Crystal; System; Method; Remark; Shortest edge of the pseudocubic cell [Å]; Middle edge of the pseudocubic cell [Å]; Longest edge of the pseudocubic cell [Å]
antipolar orthorhombic Pbca ZrO2 with a nickel cation fraction of 3.12% and a compensating oxygen-vacancy concentration of 1.56% of O sites; stress-free, one quasi-random Zr31NiO63 cell; DFT-PBEsol; not checked against measurements; 5.018; 5.083; 5.242